First-principles data

Crystal	Space group	Method	Remark	Mean electron mass [electron masses]
GaAl4P2As3	I-4m2	r2SCAN meta-GGA	doubtful	0.33
ZnAlAsSe	R3m	PBEsol+D3	-	0.12
MgCd2PClI2	Pm	r2SCAN meta-GGA	-	0.27
BaPb$_2$Br$_5$Cl	Cm, No. 8	r2SCAN meta-GGA	-	0.78
trigonal LiLaSe₂ (lithium lanthanum selenide)	P-3m1, no. 164	mBJ	-	1.52
RbYTe2	P-3m1	r2SCAN meta-GGA	-	0.57
Ba$_3$BeN$_2$O	P4/mmm, No. 123	DFT (PBEsol)	-	0.50
In$_4$Al$_2$AsP$_5$	P3m1, No. 156	SCAN	-	0.11
Nb-Rh-Pb compound NbRhPb	F-43m, No. 216	rSCAN	-	0.23
BiSbIn$_2$S$_6$	Pm, No. 6	DFT (PBEsol)	-	0.28
K4AuICl2	P2/m	SOGGA	-	0.57
In$_2$Ga$_2$PSbAs$_2$	Pm, No. 6	HSE06 hybrid DFT	-	0.04
CaSnI4	C2/m	r²SCAN+rVV10	-	0.41
Sr$_3$Ca$_3$As$_4$P$_2$	P-62m, No. 189	HISS+SOC	-	0.22
RbBiTe2	R-3m	mBJ	-	0.21
Na$_4$AuHCl$_2$	P2/m, No. 10	DFT (PBEsol)	-	0.28